{"formula": "Mg5CuO6", "sg": "C2/m", "case": "Ag substituting for Cu, 1 in 4", "xc": "MVS", "maximum local spin moment [μB]": 0.671}
{"formula": "SrPdAuGa2", "sg": "Cmme", "case": "neutral palladium-on-gallium antisite (4-fold site), calculated in a cell of 30 atoms", "xc": "DFT-r2SCAN", "electronic density of states near the Fermi level (within about 0.4 eV) [states/eV per atom]": 0.461}
{"formula": "Zr4RuRh", "sg": "P4/mmm", "case": "(101) surface, 15.6 Å film", "xc": "DFT-HSE06", "work function φ [eV]": 3.0}
{"formula": "BiSb3Te6", "case": "(010) film, about 8 Å thick (on the ordered crystal's own axes)", "xc": "DFT-HSE06", "calculated E_gap [eV]": 1.0}
{"formula": "NaHgPbSb", "sg": "F-43m", "xc": "vdW-DF3-opt2", "G_VRH [GPa]": 9.58, "isotropic Young's modulus in the Voigt–Reuss–Hill (VRH) scheme [GPa]": 26.40, "elastic modulus C11 [GPa]": 50.65, "elastic modulus C12 [GPa]": 28.52, "elastic modulus C44 [GPa]": 8.71}
{"formula": "AlP3(0001) surface", "sg": "R-3m", "case": "9.1 Å thick film", "xc": "DFT (LDA)", "EA [eV]": 5.3}
{"formula": "TiS2", "case": "chlorine incorporated on the sulfur sublattice in a sheet, site fraction 1/24", "xc": "DFT-r2SCAN", "work function φ [eV]": 5.6}
{"formula": "Pd4Ni2Ge2Si(010) surface", "sg": "Amm2", "case": "16.3 Å thick film", "xc": "DFT-PBEsol", "work function φ [eV]": 4.7}
{"formula": "TiNiSi-type MnCoGe(010) surface", "case": "7.4 Å thick film", "xc": "DFT-HSE06", "calculated E_gap [eV]": 0.0}
{"formula": "sudovikovite (PtSe2)", "case": "boron incorporated on the platinum sublattice, site fraction 1/9", "xc": "HISS", "electronic density of states near the Fermi level (within about 0.4 eV) [states/eV per atom]": 0.142}
{"formula": "Y8SbAs3Te4", "sg": "R-3m", "case": "neutral Te vacancy (site 1 of 2), 32-atom cell, from the pure elements", "xc": "DFT (LDA)", "remark": "doubtful: it includes the strain energy of another functional's geometry", "E_f [eV]": 4.2}
{"formula": "Al5BN3As3", "sg": "P3m1", "case": "tellurium incorporated on the arsenic sublattice (site 3 of 3), site fraction 1/12", "xc": "DFT-PBEsol", "electronic density of states near the Fermi level (within about 0.4 eV) [states/eV per atom]": 0.159}